Task: estimate the HSE06 result for Bi substituting for Se (Bi_Se) (site 2 of 4) in a sheet of WMo₂Se₄Te₂ (substituted fraction x = 1/12).
Answer: calculated largest energy gap near the Fermi level 1.012 eV, calculated energy gap between occupied and unoccupied states 0.560 eV, M_tot per cell 1 μB and largest on-site spin moment 0.334 μB

Task: estimate the PBEsol result for rhombohedral HgZn₅S₄Te₂ [R3].
Answer: calculated largest energy gap near the Fermi level 0.571 eV and calculated energy gap between occupied and unoccupied states 0.571 eV

Q: What does CAM-B3LYP give for Mn substituting for V in NbVO5 [Pnma] (1 in 4)?
A: The calculated largest energy gap near the Fermi level is 5.931 eV, the calculated energy gap between occupied and unoccupied states is 5.931 eV, the M_tot per cell is 2 μB and the largest on-site spin moment is 1.624 μB.

Task: estimate the HSE06 result for cubic Sr₂ZrGeO₆ [Fm-3m].
Answer: calculated largest energy gap near the Fermi level 5.971 eV and calculated energy gap between occupied and unoccupied states 5.971 eV

Task: estimate the HSE06 result for Zr substituting for Hf (Zr_Hf) (site 1 of 2) in orthorhombic Hf₂GeSiO₈ [Cmm2] (substituted fraction x = 1/8).
Answer: calculated largest energy gap near the Fermi level 4.605 eV and calculated energy gap between occupied and unoccupied states 4.605 eV

Task: estimate the PBEsol+D3(BJ) result for Sn substituting for Sb (site 1 of 4) in In2Al5Sb7 [Imm2] (1 in 14).
Answer: calculated largest energy gap near the Fermi level 0.294 eV and calculated energy gap between occupied and unoccupied states 0.000 eV

Task: estimate the DSH result for Rh substituting for Zn (Rh_Zn) (site 2 of 3) in 6H-ZnS (substituted fraction x = 1/18).
Answer: calculated largest energy gap near the Fermi level 2.679 eV, calculated energy gap between occupied and unoccupied states 2.679 eV, M_tot per cell 3 μB and largest on-site spin moment 2.053 μB
As measured, undoped ZnS (6H, P63mc) has a band gap of 3.84 eV.

Q: What does PBEsol give for Ba substituting for Cs (6-fold site) in Cs3IrF6 [C2/m] (1 in 9)?
A: The calculated largest energy gap near the Fermi level is 0.990 eV and the calculated energy gap between occupied and unoccupied states is 0.990 eV.

Q: What does PBEsol0 give for a neutral Te vacancy (6-fold site) in BaCaMgTe3 [Cmcm] (36-atom cell)?
A: The calculated largest energy gap near the Fermi level is 2.232 eV and the calculated energy gap between occupied and unoccupied states is 2.232 eV.

Task: estimate the LDA result for K substituting for Ca (K_Ca) (site 1 of 3) in monoclinic Ca₅P₈ [C2/m] (substituted fraction x = 1/10).
Answer: calculated largest energy gap near the Fermi level 1.029 eV and calculated energy gap between occupied and unoccupied states 0.000 eV

Task: estimate the HSE06 result for In substituting for Zn (In_Zn) (site 1 of 4) in orthorhombic ordered Cd₀.₁₂₅Zn₀.₈₇₅O [Amm2] (substituted fraction x = 1/14).
Answer: calculated largest energy gap near the Fermi level 1.807 eV and calculated energy gap between occupied and unoccupied states 0.000 eV

Task: estimate the HSE06 result for Ge substituting for B (site 2 of 3) in AlB5N6 [C2] (1 in 20) (remark: doubtful: the cell isn't fully relaxed).
Answer: calculated largest energy gap near the Fermi level 4.175 eV and calculated energy gap between occupied and unoccupied states 0.000 eV

Task: estimate the HSE06 result for Li2Sn2Se3 [P-1].
Answer: calculated largest energy gap near the Fermi level 0.329 eV and calculated energy gap between occupied and unoccupied states 0.329 eV

Q: What does DD-RSH-CAM give for Li7TaO6 [R3]?
A: The calculated largest energy gap near the Fermi level is 8.262 eV and the calculated energy gap between occupied and unoccupied states is 8.262 eV.

Task: estimate the r2SCAN result for In substituting for Si (In_Si) in wurtz-stannite Cu₂ZnSiS₄ (substituted fraction x = 1/4).
Answer: calculated largest energy gap near the Fermi level 1.676 eV and calculated energy gap between occupied and unoccupied states 0.000 eV
As measured, undoped Cu2ZnSiS4 (orthorhombic wurtz-stannite, Pmn21) has an optical gap of 3.25 eV (optical band edge).

Task: estimate the DSH result for Ge substituting for O (3-fold site) in baddeleyite-type TiO2 [P21/c] (12.5% Ge).
Answer: calculated largest energy gap near the Fermi level 1.812 eV and calculated energy gap between occupied and unoccupied states 1.060 eV
In experiments on undoped TiO2 (phase not stated), the band gap is 3.2 eV (bulk).